DFT results

The band of the rock of CH3 bonded to Mo and Si (the lower in wavenumber of 2 such; 3 modes per cell) at the reacting site before the step F* + SiMe3* → SiMe3F (earlier: SiMe3F dissociates at its bond to F) on adsorbate-free Mo(110) (1.1 nm² cell) was studied in rev-vdW-DF2 (remark: not checked against measurements), where its infrared intensity (per cell, field normal to the surface) equals 0.5 km/mol.